Simulation summary

[r2SCAN on r2SCAN+rVV10 geometries] β-Si3N4(10-10) with 4.5 NH2 and 4.5 NH per nm², C atom (bonded to 3 H and Ga; C-Ga 2.00 Å; one of 2 alike) of intact adsorbed GaMe3, coverage 0.76 per nm²: atoms-in-molecules (AIM) charge on C in the ground state = -0.36 e, Bader atomic charge q(C) in the core-hole final state, hole charge counted = -1.20 e, ΔN_Bader of the adsorbate (core-hole state minus ground state, overestimates charge transfer) = 0.10
[r2SCAN on r2SCAN+rVV10 geometries] SiO2 (amorphous, dried, strained and exposed Si, free OH: 1.4/nm²), C atom (bonded to H, 2 C and Hf; one of 10 alike) of intact adsorbed HfCp2Cl2, coverage = 0.69/nm2 (remark: one small patch, and a learned potential made the glass; the surface is metastable, as it has a lower form): atoms-in-molecules (AIM) charge on C in the ground state = -0.08 e, Bader atomic charge q(C) in the core-hole final state, hole charge counted = -1.27 e, ΔN_Bader of the adsorbate (core-hole state minus ground state, overestimates charge transfer) = 0.13, range of initial-state C 1s core-level shifts among like atoms (max − min) = 0.54 eV
[r2SCAN on r2SCAN+rVV10 geometries] bare (10-10) face of AlN, C atom (in CH3; bonded to 3 H, and to Al of the surface) of reacted SiMe3(NHSiMe3) (split into C5H16NSi2 (on Al and N) and CH3 (on Al)), coverage = 0.59/nm2 (remark: other products may be lower): atoms-in-molecules (AIM) charge on C in the ground state = -0.72 e, Bader atomic charge q(C) in the core-hole final state, hole charge counted = -1.38 e, ΔN_Bader of the adsorbate (core-hole state minus ground state, overestimates charge transfer) = 0.18
[r2SCAN on r2SCAN+rVV10 geometries] bare (110)-oriented molybdenum surface, C atom (bonded to 2 H and 2 C; C-C 1.53 to 1.54 Å) of intact adsorbed BuPO3H2, coverage = 0.65/nm2: atoms-in-molecules (AIM) charge on C in the ground state = 0.03 e, Bader atomic charge q(C) in the core-hole final state, hole charge counted = -1.05 e, ΔN_Bader of the adsorbate (core-hole state minus ground state, overestimates charge transfer) = 0.34